Calculated properties

Ti$_3$Bi (100) surface (space group I4/mcm), 10.7 Å film
functional: BEEF-vdW
work function: 4.12 eV

Li$_2$TeI$_6$, neutral Li antisite on the Te site (Li$_\text{Te}$) in a sheet, 63-atom cell
functional: r2SCAN meta-GGA
work function: 6.39 eV

delafossite AgAlO$_2$ (10$\bar{1}$0) surface (space group R$\bar{3}$m), 4.2 Å film
functional: r2SCAN+rVV10
work function: 5.58 eV

ScZr$_2$P (001) surface (space group Cmcm), 12.5 Å film
functional: GGA-PBEsol
work function: 3.38 eV

WMo$_2$Ge$_6$ (010) surface (space group Immm), 4.1 Å film
functional: HSEsol
work function: 4.61 eV

La$_6$Ag$_2$Zn (10$\bar{1}$0) surface (space group P$\bar{3}$m1), 14.1 Å film
functional: HSE06 hybrid DFT
work function: 2.76 eV

LaAuSn (11$\bar{2}$0) surface (space group P6$_3$mc), 9.5 Å film
functional: r2SCAN meta-GGA
work function: 3.45 eV

Ir3Zn2Ga (space group Cmmm), (010) surface, 6.4 Å film
functional: r2SCAN meta-GGA
work function: 5.01 eV

Sr$_2$AgAl (010) surface (space group P2$_1$/m), 9.3 Å film
functional: r2SCAN+SOC
work function: 2.83 eV

Ca$_3$RhIn$_3$Ge$_2$ (10$\bar{1}$0) surface (space group P$\bar{6}$2m), 6.3 Å film
functional: r2SCAN meta-GGA
work function: 3.52 eV

TiV$_3$ (001) surface (space group P4/nmm), 12.5 Å film
functional: BEEF-vdW
work function: 3.60 eV

ordered Sc$_{0.2}$In$_{0.8}$N (100) surface (space group I4/m), 3.6 Å film
functional: GGA-PBEsol
remark: doubtful
work function: 4.48 eV

(11-20)-oriented Sc4PdZnGa2 surface (space group No. 166), 11.7 Å slab
functional: GAM
work function: 3.66 eV

Ag$_2$RuBr$_6$, 2D sheet
functional: GGA-PBEsol
work function: 5.92 eV

AuCu2Zn, (100) film, about 8 Å thick, with Hg for the outermost Au
functional: GGA-PBEsol
work function: 4.57 eV

Ti$_2$Rh (110) surface (space group I4/mmm), 4.3 Å film
functional: OFR2
work function: 4.12 eV

LaScPt2Zn (space group I-4m2), (100) surface, 8.1 Å film
functional: r2SCAN+rVV10
work function: 3.49 eV

Nb2TiMoC4 (space group I-4m2), (100) surface, 11.0 Å film
functional: r2SCAN+D3(BJ)-ATM
work function: 3.74 eV

Sc2PdCu2 (space group P4/mbm), (100) surface, 13.7 Å film
functional: HSEsol
work function: 3.10 eV

CaScHf$_2$N$_4$ (110) surface (space group Imma), 4.6 Å film
functional: HSE06 hybrid DFT
work function: 2.49 eV

TaNbAgS$_4$, neutral missing Ta atom (V$_\text{Ta}$) in a sheet, 28-atom cell
functional: optB88-vdW
remark: doubtful
work function: 6.06 eV

NiAl$_{12}$ (001) surface (space group Im$\bar{3}$), 11.2 Å film
functional: r2SCAN+rVV10
work function: 4.17 eV

FeCo$_2$Al$_3$ (110) surface (space group P4/mmm), 6.0 Å film
functional: GGA-PBEsol
work function: 4.85 eV

MgNi$_2$Cu$_3$ (0001) surface (space group R$\bar{3}$m), 18.8 Å film
functional: GGA-PBEsol
work function: 4.25 eV